compound; case; functional; remark; charge state stable throughout the band gap of amorphous In3GaZn2O8 [e]
O-deficient site (V_O) with added H close to the a-HfO2/a-In3GaZn2O8 interface; 2.0 Å into the a-HfO2 from interface 1; HISS; "one site in one model; shallow levels aren't counted; the passivant doesn't stay bonded at the defect; its depth differs with its charge"; 3
oxygen vacancy near the a-Al2O3/a-In3GaZn2O8 interface; 1.3 Å into the a-Al2O3 from interface 1; HSE06; "one site in one model; shallow levels aren't counted; a nearby site is lower; a lower state of another sort isn't counted; a lower structure may be missing"; 2